amorphous In-Zn oxide (In:Zn = 1:1), In atom (bonded to 4 O; 3.79 Å from the defect) at an O vacancy holding two H (charge +2; as one H on metal and a hydroxyl; the missing O was bonded to 3 In and 1 Zn; nearest metals Zn at 1.8 Å, In at 2.2 Å, In at 2.3 Å, In at 2.8 Å and In at 3.0 Å) by HSE06 on r²SCAN geometries (remark: such values missed their lab check, which had only other elements; a learned potential made the glass) => quadrupole coupling C_Q of ¹¹⁵In 333 MHz
amorphous mixed oxide of indium, gallium and zinc in the atomic proportions 4:1:1, In atom (bonded to 6 O; 2.92 Å from the defect) at two interstitial H from a split H2 (charge 0; as one H on metal and a hydroxyl; the metals nearest to either H are In at 1.8 Å, In at 2.6 Å, In at 2.6 Å, In at 2.6 Å and In at 2.7 Å) by HSE06 on r²SCAN geometries (remark: such values missed their lab check, which had only other elements; a learned potential made the glass) => quadrupole coupling C_Q of ¹¹⁵In -192 MHz
amorphous mixed oxide of indium, gallium and zinc in the atomic proportions 3:2:1, In atom (bonded to 5 O at 2.07 to 2.19 Å) (the lower in coupling of 2 such), defect-free, quenched sample 6 by LAK on r²SCAN geometries (remark: such values missed their lab check, which had only other elements; a learned potential made the glass) => quadrupole coupling C_Q of ¹¹⁵In -88 MHz
indium zinc oxide (amorphous, 1 In per 5 Zn), In atom (bonded to 6 O; 3.47 Å from the defect) at an O vacancy holding one H (charge -1; as H on metal; the missing O was bonded to 1 In and 3 Zn; nearest metals Zn at 1.7 Å, Zn at 1.9 Å, In at 2.1 Å, Zn at 2.6 Å and Zn at 2.9 Å) by r²SCAN (remark: such values missed their lab check, which had only other elements; a learned potential made the glass; it may ionize in a larger cell; metals trap two of the electrons, and in HSE06 such forms are almost never as stable as charge +1) => quadrupole coupling C_Q of ¹¹⁵In 210 MHz, field-gradient asymmetry η 0.69